Crystal & Case & Theory & Voronoi spin population of the atom [electrons] & s-projected spin magnetization within the atom's PAW sphere [electrons] & Atomic p spin population ρ$_{p}$ (PAW sphere) [electrons] & N$_{d}$↑ − N$_{d}$↓ in the atom's PAW sphere [electrons] \\
\hline
4H-SiC & Hg at the Si position, 4H polytype, charge 0, spin 1, on the hexagonal site of Si, about Cs symmetry, nucleus: Hg with 4 C at 2.12 to 2.21 Å, part of the defect, 2.21 Å from the atom with the most spin & HSE & 0.208 & -0.022 & 0.145 & 0.088 \\